r2SCAN gives AlIrNiZr (space group F-43m) a G of 66.8 GPa, a Young's modulus E of 180 GPa, a Poisson's ratio of 0.34, a calculated density of 10.1 g/cc, a bulk modulus of 192 GPa and a Ranganathan–Ostoja-Starzewski anisotropy index of 0.83.